{"formula": "GaIn3Se4", "sg": "P3m1", "case": "P at the Se position (site 1 of 4), 1 in 16", "xc": "r²SCAN+D4", "remark": "doubtful: the moment doesn't fit the electron count, so bands are partly filled on this k-mesh", "net μ_spin per cell [Bohr magnetons]": 0.556, "maximum local spin moment [Bohr magnetons]": 0.079}
{"formula": "Mn2Na2CS", "sg": "P4mm", "xc": "DFT-PBEsol", "a-axis lattice constant [Å]": 3.520, "c-axis length [Å]": 8.617}
{"formula": "Ge3Si11", "sg": "Cm", "case": "neutral Si vacancy (site 10 of 11), 56-atom cell, Ge-rich", "xc": "r²SCAN+rVV10", "remark": "doubtful: it includes the strain energy of another functional's geometry", "formation energy E_f [eV]": 3.95}
{"formula": "NiFe", "sg": "P-6m2", "case": "(11-20) face, 8.8 Å film", "xc": "vdW-DF-C09", "vacuum work function [eV]": 4.08}
{"formula": "AgSbS3", "sg": "C2/m", "xc": "DFT-PBEsol", "cell volume per atom [Å^3/atom]": 23.8}
{"formula": "HfZrO4", "sg": "Pc", "case": "neutral Hf vacancy, 24-atom cell", "xc": "DFT-PBEsol", "remark": "doubtful: the moment doesn't fit the electron count, so bands are partly filled on this k-mesh", "net μ_spin per cell [Bohr magnetons]": 2.777, "maximum local spin moment [Bohr magnetons]": 0.458}
{"formula": "PbZr3O8", "sg": "Cmmm", "xc": "SevenNet-0+D3(BJ) (machine-learned potential)", "isotropic shear modulus μ (Hill approximation) [GPa]": 69.25, "Hill-averaged Young's modulus [GPa]": 183.9, "highest phonon frequency at q = 0 for the cell used in the calculation [cm^-1]": 717.6}
{"formula": "WTaGe2Si2", "sg": "Amm2", "case": "(010) face, 4.6 Å film", "xc": "DFT-PBEsol", "DOS within ~0.2 eV of E_F [states/eV per atom]": 0.770}
{"formula": "Na4Ag4SeSTe2", "sg": "I4mm", "case": "Zn substituting for Ag, 1 in 8", "xc": "DFT-PBEsol", "a-axis lattice constant [Å]": 6.179, "c-axis length [Å]": 14.51, "mean distance between the dopant and its 10 nearest neighbours [Å]": 3.004, "per-atom volume change ΔV/V_0 [%]": 2.392}
{"formula": "Hg2As3I", "sg": "C2/c", "case": "(001) face, 12.5 Å film", "xc": "DFT-PBEsol", "theoretical energy band gap [eV]": 0.00}
{"formula": "Al4Ti", "case": "(001) film, about 10 Å thick ({310} on the underlying cubic axes), with Ga for the outermost Al", "xc": "DFT-PBE", "DOS within ~0.2 eV of E_F [states/eV per atom]": 0.645}
{"formula": "V2Ta2TeSe7", "case": "sheet", "xc": "hybrid DFT (HSE06)", "theoretical energy band gap [eV]": 0.00}